Calculated properties

crystal & symmetry & case & functional & remark & surface energy γ [J/m2] \\
\hline
InSc2BN4 & Cm & (010) surface, 5.2 Å film & PET-OMat-S (machine-learned potential) & doubtful: the cells may differ in a second way, such as a distortion that only some of them made, so their differences needn't come from the stated change & 0.98 \\
CuSe2 & Pnnm & (010) surface, 12.5 Å film & PBE & - & 0.14 \\